compound & case & method & remark & defect charge stable across the Si bandgap [e] \\
\hline
regular Si-Si bond with added H and Cl near the interface of SiO2 on Si(001) (model 2) & 1.9 Å into the Si from interface 1 & TASK & one site in one model; shallow levels aren't counted & 0.00 \\